Computed values

At the r2SCAN+rVV10 level, the reaction Si-H + HF → Si-F + H2 of one molecule with one Si-H bond in hydrogenated amorphous silicon carbide (a-SiC:H, 42 at.% H, Si<sub>40</sub>C<sub>44</sub>H<sub>60</sub> cell) (at one 1.5 Å bond picked for a low product, with the attacked Si bonded to 1 H and 3 C, and the leaving H to 1 Si, with the molecule beside it, before it reacts) (remark: the glass is a bond-switching model) shows a r(Si_attacked–H_leaving) of 1.53 Å, a distance between the attacked Si and the F of the molecule of 3.49 Å, a distance of the transferred hydrogen atom from the molecule's fluorine atom of 0.95 Å and a leaving-H to transferred-H distance of 1.45 Å.